According to PBEsol on HSE06 geometries, Sc on the Hf site adjacent to Ta on the Hf site in monoclinic HfO2 (charge +1, spin 1/2, about C1 symmetry, nucleus: O with 2 Hf at 2.14 to 2.24 Å and 1 Sc at 2.19 Å, with the most spin) has an isotropic hyperfine interaction with the oxygen-17 nucleus of -17.8 MHz, an electron–nuclear dipolar coupling constant T for ¹⁷O (A∥ = A_iso + 2T) of -71.6 MHz, an e²qQ/h for ¹⁷O of -7.67 MHz and an integrated spin magnetization in the atom's Voronoi volume of 0.492 electrons.

At the PBEsol on HSE06 geometries level, Sc on the Hf site adjacent to Si on the Hf site in ordered Hf0.5Zr0.5O2 (No. 7) (polar orthorhombic phase, Hf and Zr in alternate (001) planes, charge 0, spin 1/2, about C1 symmetry, nucleus: O with 1 Si at 1.76 Å, 1 Zr at 2.50 Å and 1 Sc at 2.80 Å, with the most spin) (remark: a lower, rearranged state exists) shows an isotropic hyperfine interaction with the oxygen-17 nucleus of -29.1 MHz, an electron–nuclear dipolar coupling constant T for ¹⁷O (A∥ = A_iso + 2T) of -92.9 MHz, an e²qQ/h for ¹⁷O of -8.40 MHz and an integrated spin magnetization in the atom's Voronoi volume of 0.606 electrons.

According to DD-PBE0 on HSE06 geometries, Mn on the Al site in alpha-Al2O3 (No. 167) (charge -1, spin 5/2, about C3 symmetry, nucleus: O with 3 Al at 1.81 to 1.93 Å and 1 Mn at 2.21 Å, 2.21 Å from the atom with the most spin, mean of 3 alike) has an isotropic hyperfine interaction with the oxygen-17 nucleus of -8.36 MHz, an electron–nuclear dipolar coupling constant T for ¹⁷O (A∥ = A_iso + 2T) of -1.62 MHz, an e²qQ/h for ¹⁷O of 2.72 MHz and an integrated spin magnetization in the atom's Voronoi volume of 0.048 electrons.

According to DD-PBE0 on HSE06 geometries, Al on the Zr site adjacent to Ge on the Zr site in m-ZrO2 (charge 0, spin 1/2, about C1 symmetry, nucleus: O with 1 Al at 1.88 Å and 2 Zr at 2.02 to 2.15 Å, 2.61 Å from the atom with the most spin) (remark: a lower, rearranged state exists) has an isotropic hyperfine interaction with the oxygen-17 nucleus of -2.32 MHz, an electron–nuclear dipolar coupling constant T for ¹⁷O (A∥ = A_iso + 2T) of -3.60 MHz, an e²qQ/h for ¹⁷O of -0.94 MHz and an integrated spin magnetization in the atom's Voronoi volume of 0.018 electrons.

According to PBEsol on HSE06 geometries, Bi on the Hf site in HfSiO4 (No. 141) (charge 0, spin 1/2, about D2d symmetry, nucleus: O with 1 Si at 1.63 Å, 1 Hf at 2.12 Å and 1 Bi at 2.35 Å, 2.35 Å from the atom with the most spin, mean of 4 alike) has an isotropic hyperfine interaction with the oxygen-17 nucleus of -8.58 MHz, an electron–nuclear dipolar coupling constant T for ¹⁷O (A∥ = A_iso + 2T) of -9.87 MHz, an e²qQ/h for ¹⁷O of 3.00 MHz and an integrated spin magnetization in the atom's Voronoi volume of 0.061 electrons.

At the HSE06 level, Li on the Ga site adjacent to N on the O site in β-Ga2O3 (charge +2, spin 1/2, on the Ga site with 4 O at a mean 1.84 Å and the O site with 3 Ga at a mean 1.87 Å, about C1 symmetry, nucleus: O with 1 N at 1.34 Å, 1 Li at 1.88 Å and 1 Ga at 2.15 Å, 1.34 Å from the atom with the most spin) shows an isotropic hyperfine interaction with the oxygen-17 nucleus of -19.9 MHz, an electron–nuclear dipolar coupling constant T for ¹⁷O (A∥ = A_iso + 2T) of -34.5 MHz, an e²qQ/h for ¹⁷O of -13.2 MHz, an asymmetry parameter η of 0.27, an integrated spin magnetization in the atom's Voronoi volume of 0.184 electrons and a site-projected net spin of s character (PAW sphere) of 0.003 electrons.